Simulation summary

r2SCAN run on tetragonal ThFeSi3 [I4mm, No. 107] finished: bulk modulus = 135 GPa
r2SCAN run on monoclinic Ca3Ag4Al7 [C2/m, No. 12] finished: bulk modulus = 70 GPa
r2SCAN run on trigonal PdAu2 [P-3m1, No. 164] finished: bulk modulus = 164 GPa
r2SCAN run on tetragonal MnIr4 [I4/m, No. 87] finished: bulk modulus = 298 GPa